DFT-PBEsol predicts that As1 Ge1 N1 Pb1 (P3m1) has a mean density of states in a window of roughly ±0.2 eV centred on EF of 0.335 states/eV per atom. rSCAN gives Pb4C3Ge (P-4m2) (remark: doubtful) a mean density of states in a window of roughly ±0.2 eV centred on EF of 0.155 states/eV per atom.